[r²SCAN] Zr6Sn2Si (P-62m): shear elastic modulus = 66.7 GPa, Young's modulus E = 168 GPa, Poisson's ratio σ = 0.26, ρ_calc = 6.84 g/cm3, modulus of hydrostatic compression = 117 GPa, Ranganathan–Ostoja-Starzewski anisotropy index = 0.17